| Compound | Case | Theory | Average E_ads at 1.0 adsorbates/nm², negative for exothermic adsorption [eV] | Average E_ads at 2.0 adsorbates/nm², negative for exothermic adsorption [eV] | Average E_ads at 2.9 adsorbates/nm², negative for exothermic adsorption [eV] | Average E_ads at 3.9 adsorbates/nm², negative for exothermic adsorption [eV] |
|---|---|---|---|---|---|---|
| CH2CHCHCH2 adlayer on the Ru(0001) surface | A = 1.02 nm² | rev-vdW-DF2 | -2.50 | -2.39 | -2.30 | -1.87 |